dissociative electron capture by gaseous PbOF to give PbF⁻ and atomic oxygen | PBE0-D3(BJ)//ωB97X-D3(BJ) (remark: not checked against measurements) | thermodynamic threshold energy at 0 K 1.69 eV
gas-phase DEA channel Ga(CF3)2 + e⁻ → Ga(CF3)⁻ + CF3 | ωB97M-V//ωB97X-D3(BJ) (remark: not checked against measurements) | thermodynamic threshold energy at 0 K 0.56 eV
dissociative electron capture by gaseous PtF3 to give PtF2⁻ and atomic fluorine | B2GP-PLYP-D3(BJ)//ωB97X-D3(BJ) (remark: not checked against measurements) | thermodynamic threshold energy at 0 K -1.05 eV
the gas-phase dissociative ionization e⁻ + P(NCO)3 → P(NCO)2 + NCO⁺ + 2 e⁻ | ωB97M-V//ωB97X-D3(BJ) (remark: not checked against measurements) | thermodynamic threshold energy at 0 K 15.32 eV
gas-phase dissociative ionization e⁻ + ZnMePh → ZnMe⁺ + Ph + 2 e⁻ | ωB97M-V//ωB97X-D3(BJ) (remark: not checked against measurements) | thermodynamic threshold energy at 0 K 10.82 eV
the gas-phase ion-pair formation e⁻ + AuBr3 → AuBr2⁺ (rearranged) + Br⁻ + e⁻ | CCSD(T)//ωB97X-D3(BJ) (remark: not checked against measurements; a ground state's spin is unsure) | thermodynamic threshold energy at 0 K 7.79 eV
ion-pair production in the gas phase (e + IrCl(PF3) → Ir(PF3)⁺ + Cl⁻ + e) | r2SCAN-D4//ωB97X-D3(BJ) (remark: not checked against measurements) | thermodynamic threshold energy at 0 K 8.23 eV
the gas-phase ion-pair formation e⁻ + IrO2F → IrOF⁺ + O⁻ + e⁻ | CCSD(T)//ωB97X-D3(BJ) (remark: not checked against measurements; some of this molecule's thresholds have a large triples correction) | thermodynamic threshold energy at 0 K 13.58 eV
the gas-phase dissociative electron attachment e⁻ + AlMe2(NCO) → AlMe2⁻ + NCO | r2SCAN-D4//ωB97X-D3(BJ) (remark: not checked against measurements) | thermodynamic threshold energy at 0 K 4.56 eV
gas-phase dissociative ionization e⁻ + Mo(NtBu)Me2 → MoMe2⁺ + NtBu + 2 e⁻ | ωB97M-V//ωB97X-D3(BJ) (remark: not checked against measurements) | thermodynamic threshold energy at 0 K 11.73 eV
the gas-phase dissociative ionization e⁻ + SeCl(NHMe) → Se(NHMe) + Cl⁺ + 2 e⁻ | r2SCAN-D4//ωB97X-D3(BJ) (remark: not checked against measurements) | thermodynamic threshold energy at 0 K 15.62 eV
gas-phase dissociative electron attachment e⁻ + SnH2Et2 → SnH2Et⁻ + C2H5 | B2GP-PLYP-D3(BJ)//ωB97X-D3(BJ) (remark: not checked against measurements) | thermodynamic threshold energy at 0 K 0.99 eV
gas-phase dissociative electron attachment e⁻ + PMe2Ph → PMe2 + Ph⁻ | B2GP-PLYP-D3(BJ)//ωB97X-D3(BJ) (remark: not checked against measurements) | thermodynamic threshold energy at 0 K 2.53 eV
the gas-phase dissociative ionization e⁻ + MnI(CO)4 → MnI(CO)3⁺ + CO + 2 e⁻ | B2GP-PLYP-D3(BJ)//ωB97X-D3(BJ) (remark: not checked against measurements) | thermodynamic threshold energy at 0 K 9.12 eV
the gas-phase dissociative electron attachment e⁻ + Nb(OEt) → Nb + OEt⁻ | ωB97M-V//ωB97X-D3(BJ) (remark: not checked against measurements) | thermodynamic threshold energy at 0 K 2.57 eV
gas-phase dissociative ionization e⁻ + AlCl3(thf) → AlCl2(thf)⁺ + Cl + 2 e⁻, thf: tetrahydrofuran | PBE0-D3(BJ)//ωB97X-D3(BJ) (remark: not checked against measurements) | thermodynamic threshold energy at 0 K 10.96 eV
gas-phase dissociative ionization e⁻ + Si(nBu)F3 → SiF3 + nBu⁺ (rearranged) + 2 e⁻ | ωB97M-V//ωB97X-D3(BJ) (remark: not checked against measurements) | thermodynamic threshold energy at 0 K 11.23 eV
gas-phase dissociative electron attachment e⁻ + TiCl(OMe)3 → Ti(OMe)3 + Cl⁻ | ωB97M-V//ωB97X-D3(BJ) (remark: not checked against measurements) | thermodynamic threshold energy at 0 K 0.57 eV
gas-phase dissociative ionization e⁻ + Sn(iPr)(NMe2) → Sn(NMe2) + iPr⁺ + 2 e⁻ | B2GP-PLYP-D3(BJ)//ωB97X-D3(BJ) (remark: not checked against measurements) | thermodynamic threshold energy at 0 K 9.40 eV
gas-phase ion-pair formation e⁻ + WCl5(NHMe) → WCl5⁻ + NHMe⁺ (rearranged) + e⁻ | PBE0-D3(BJ)//ωB97X-D3(BJ) (remark: not checked against measurements) | thermodynamic threshold energy at 0 K 4.99 eV
the gas-phase dissociative ionization e⁻ + TiClBr3 → TiBr3 + Cl⁺ + 2 e⁻ | PBE0-D3(BJ)//ωB97X-D3(BJ) (remark: not checked against measurements) | thermodynamic threshold energy at 0 K 16.77 eV
dissociative ionization of gaseous SeOCl into SeCl + O⁺ + 2 e⁻ by electron impact | ωB97M-V//ωB97X-D3(BJ) (remark: not checked against measurements) | thermodynamic threshold energy at 0 K 17.63 eV
the gas-phase dissociative electron attachment e⁻ + MoBr2(CO) → MoBr(CO)⁻ + Br | PBE0-D3(BJ)//ωB97X-D3(BJ) (remark: not checked against measurements) | thermodynamic threshold energy at 0 K 1.46 eV
gas-phase negative ion formation via e⁻ + YCl3(OH2) → YCl2(OH2) + Cl⁻ | CCSD(T)//ωB97X-D3(BJ) (remark: not checked against measurements) | thermodynamic threshold energy at 0 K 2.08 eV
the gas-phase dissociative ionization e⁻ + GeMe(OH)2 → Ge(OH)2 + CH3⁺ + 2 e⁻ | PBE0-D3(BJ)//ωB97X-D3(BJ) (remark: not checked against measurements) | thermodynamic threshold energy at 0 K 11.06 eV
NH2⁻ formation via B atom loss upon electron attachment to gas-phase B(NH2) | CCSD(T)//ωB97X-D3(BJ) (remark: not checked against measurements) | thermodynamic threshold energy at 0 K 4.78 eV
gas-phase dissociative ionization e⁻ + PbMe4 → PbMe3 + CH3⁺ + 2 e⁻ | ωB97M-V//ωB97X-D3(BJ) (remark: not checked against measurements) | thermodynamic threshold energy at 0 K 12.21 eV
gas-phase dissociative electron attachment e⁻ + GaMeCl → GaCl + CH3⁻ | CCSD(T)//ωB97X-D3(BJ) (remark: not checked against measurements) | thermodynamic threshold energy at 0 K 0.75 eV
gas-phase dissociative ionization e⁻ + TaCl4(OiPr) → TaCl4 + OiPr⁺ (rearranged) + 2 e⁻ | B2GP-PLYP-D3(BJ)//ωB97X-D3(BJ) (remark: not checked against measurements) | thermodynamic threshold energy at 0 K 10.04 eV
gas-phase dissociative ionization e⁻ + ZnCl(iPr-amd) → ZnCl⁺ + iPr-amd + 2 e⁻, iPr-amd: N,N'-diisopropylacetamidinato | r2SCAN-D4//ωB97X-D3(BJ) (remark: not checked against measurements) | thermodynamic threshold energy at 0 K 12.75 eV
the gas-phase dissociative ionization e⁻ + CuCl(CNMe) → Cu(CNMe)⁺ + Cl + 2 e⁻, CNMe: methyl isocyanide | CCSD(T)//ωB97X-D3(BJ) (remark: not checked against measurements) | thermodynamic threshold energy at 0 K 10.74 eV
ion-pair production in the gas phase (e + VOF → VO⁺ + F⁻ + e) | PBE0-D3(BJ)//ωB97X-D3(BJ) (remark: not checked against measurements) | thermodynamic threshold energy at 0 K 9.71 eV